| crystal | symmetry | case | theory | remark | result |
|---|---|---|---|---|---|
| sudovikovite (PtSe2) | - | - | MS1 | - | mean density of states in a window of roughly ±0.4 eV centred on EF 0.257 states/eV per atom |
| MoTe8V2W | #156 | neutral molybdenum vacancy, 48-atom cell | r2SCAN+rVV10 | - | average outward displacement of the defect's nearest neighbors -0.047 Å; maximum host-atom displacement Δr_max 0.068 Å |
| half-Heusler AsIrZr | #216 | - | rev-vdW-DF2 | - | calculated direct band gap 0.332 eV |
| AmCl3 | #176 | (10-10) face, 12.7 Å film | r²SCAN | - | electron affinity (EA) 6.44 eV |
| C5Hf4Zr | #139 | (110) face, 4.6 Å film | r2SCAN+SOC | doubtful | work function 2.94 eV |
| Cd3Se2Te | #44 | (100) face, 13.2 Å film | HSE | - | IP 6.07 eV |
| VPt14Zn | P4/mmm | - | HSE | - | mean density of states in a window of roughly ±0.4 eV centred on EF 0.782 states/eV per atom |
| Ba4Ga6Al8SiGe | I-42m | - | HSE | - | calculated bandgap energy 0.00 eV |